## removal of OAc from gaseous Sn(OAc)<sub>2</sub> to leave Sn(OAc)
PBE0-D3(BJ)//ωB97X-D3(BJ) results
remark: not checked against measurements
bond dissociation energy at 0 K: 3.97 eV

## gas-phase dissociation S(OH)(OiPr) → S(OiPr) + OH
CCSD(T)//ωB97X-D3(BJ) results
remark: not checked against measurements
bond dissociation energy at 0 K: 3.08 eV